Computed values

AlW$_{5}$V$_{6}$ (Cmmm, #65) by r2SCAN → average Bader volume of V 10.5 Å3, average Bader volume of W 19.5 Å3, average Bader volume of Al 12.1 Å3
Zn$_{9}$Au$_{2}$Y$_{3}$ (Immm, #71) by r2SCAN → R(450 nm) 57 %, R(550 nm) 60 %, R(633 nm) 65 %, R(650 nm) 65 %
NpTmBaO$_{6}$ (P$\bar{3}$1c, #163) by r2SCAN shifted to the HSE06 gap (remark: 4f levels left out) → direct absorption edge (α = 1 μm⁻¹) 3.25 eV, calculated E$_{onset}$ − E$_{g}$ 0.06 eV, direct absorption edge (α = 10 μm⁻¹) 4.18 eV, α$_{direct}$ at λ = 589 nm 0.00 per μm, ideal solar conversion efficiency of a 0.5 micron thick PV cell without phonon-assisted absorption 2.1 %
SnSc$_{2}$S (R3m, #160) by r2SCAN → Drude plasma frequency 4.14 eV, √⟨v_F²⟩ 4.94 ×10⁵ m/s, ρ·λ 15.1 ×10⁻¹⁶ Ω m², smallest principal plasma frequency 3.24 eV, largest principal plasma frequency 4.53 eV, electrical resistivity times electron mean free path (ρ·λ) for transport along the best axis 13.1 ×10⁻¹⁶ Ω m²
La8Au2Zn (C2/m) by r2SCAN → resistivity–mean free path product along the worst axis 27.3 ×10⁻¹⁶ Ω m²
CuMgCa$_{2}$Ba (P4/mmm, #123) by r2SCAN → ε$_{1}$ at 633 nm -6.7, imaginary part of the dielectric function at 633 nm 10
Ba5Cd2As4O2 (C2/m) by r2SCAN+rVV10 → CBM effective mass 0.39 mₑ
PtCuSbS$_{2}$ (Cmc2$_{1}$, #36) by r2SCAN → Cu 3d projected DOS at the Fermi level (states/eV per Cu atom) 0.077, Pt 5d projected DOS at the Fermi level (states/eV per Pt atom) 0.055, Sb 5s projected DOS at the Fermi level (states/eV per Sb atom) 0.019, Sb 5p projected DOS at the Fermi level (states/eV per Sb atom) 0.023, S 3p projected DOS at the Fermi level (states/eV per S atom) 0.067
WVNb$_{2}$ (P4/mmm, #123) by r2SCAN → cell volume per atom 16.6 Å³/atom
KTlCO3 (C2/c) by r2SCAN → ΔH$_{f}$ -1.56 eV/atom
CmZnSbO (P4/nmm, #129) by r2SCAN → absolute local spin moment on curium including SOC 6.20 μB
MnZr$_{5}$Sb$_{2}$ (I4/mcm, #140) by r2SCAN → Fermi-level density of states 0.62 per eV per atom
ZrLa$_{3}$Sb$_{5}$ (P6$_{3}$/mcm, #193) by r2SCAN+rVV10 → R(450 nm) 48 %, R(550 nm) 49 %, R(633 nm) 50 %, R(650 nm) 51 %
InPt$_{6}$Sc$_{12}$ (Im$\bar{3}$, #204) by r2SCAN → Fermi-level density of states 0.74 per eV per atom
InBi$_{4}$Te$_{7}$ (P$\bar{3}$m1, #164) by r2SCAN+rVV10 → incompressibility 32 GPa
PaRb$_{5}$O$_{5}$ (C2/c, #15) by r2SCAN → CBM effective mass 0.80 mₑ
Y2Ag2Au (I4/mmm) by r2SCAN → volume-normalized absorption cross section of a small nanosphere in water (400–700 nm) 21 μm²/μm³, volume-normalized absorption cross section of a small nanosphere in water (700–1350 nm) 8.3 μm²/μm³
Ni5CuAl2 (I4/mmm) by r2SCAN → volume-normalized absorption cross section of a small nanosphere in water (400–700 nm) 18 μm²/μm³, volume-normalized absorption cross section of a small nanosphere in water (700–1350 nm) 3.3 μm²/μm³
Ag2SbSe3 (Cmc21) by r2SCAN+rVV10 → density of states at the Fermi level with spin-orbit coupling 0.59 per eV per atom
Pd$_{6}$FeZr (P4/mmm, #123) by r2SCAN → zz component of the Zr electric-field-gradient tensor in its principal axis system -0.50 ×10²¹ V/m², η of the EFG at Zr 0.00, size of the Zr NMR quadrupolar coupling C$_{Q}$ 2.14 MHz, Zr NQR frequency ν$_{NQR}$ (highest line) 0.641 MHz, zz component of the Fe electric-field-gradient tensor in its principal axis system 0.17 ×10²¹ V/m², η of the EFG at Fe 0.00
CuBa$_{2}$O$_{2}$F$_{2}$ (I4/mmm, #139) by r2SCAN → d$_{NN}$(Cu–O) 1.96 Å, d$_{NN}$(Cu–F) 2.69 Å, d$_{NN}$(Ba–O) 2.71 Å
Rb2CaCl3F (Immm) by r2SCAN+rVV10 → E$_{hull}$ 41 meV atom⁻¹, cohesion energy 4.05 eV/atom, calculated density 2.83 g/cm^3
NaCl-type NdP by r2SCAN → elastic stiffness constant C$_{11}$ 194 GPa, elastic stiffness constant C$_{12}$ 26.8 GPa, elastic stiffness constant C$_{44}$ 43.2 GPa
CdSb$_{2}$S$_{4}$ (C2/m, #12) by r2SCAN+rVV10 → cell volume per atom 26.9 Å³/atom